{"formula": "single hole in the rutile polymorph of SnO2 subjected to 0% and −3% strains", "xc": "PBEsol+U", "self-trapping energy [eV]": 0.871, "hopping barrier [eV]": 0.481, "optical depth [eV]": 2.36}
{"formula": "monoclinic Mo2AlNaO8", "sg": "#15", "xc": "r2SCAN", "theoretical band gap [eV]": 4.2, "observed": "optical gap 4.5 eV (monoclinic, ceramic, diffuse reflectance)"}
{"formula": "monoclinic ordered PdGa0.5Al0.5", "sg": "#4", "xc": "r2SCAN", "density [g/cm³]": 8.84, "energy above competing phases [meV/atom]": 3, "cohesive energy [eV/atom]": 4.45, "states at Fermi level [per eV per atom]": 0.25}
{"formula": "orthorhombic Bi2PtRb4", "sg": "#71", "xc": "r2SCAN+rVV10", "formation energy [eV/atom]": -0.3}